{"formula": "Mg4NiTe4", "sg": "R3m", "case": "(11-20) surface", "xc": "PET-MAD, on structures that it relaxed and DFT didn't", "remark": "on (11−20), next to Ni", "activation energy for H2* dissociation (ML potential energies and geometries) [eV]": 0.19, "dissociative adsorption energy of H2 with fragments on neighboring sites, relaxed and evaluated with a machine-learned potential [eV]": -0.96}
{"formula": "Heusler Ni2MnSn", "sg": "Fm-3m", "case": "(110) surface", "xc": "PET-MAD, on structures that it relaxed and DFT didn't", "remark": "on (110), next to Mn", "activation energy for H2* dissociation (ML potential energies and geometries) [eV]": 0.00, "MLIP transition-state energy for H2 dissociation on MLIP-relaxed structures [eV]": -0.94}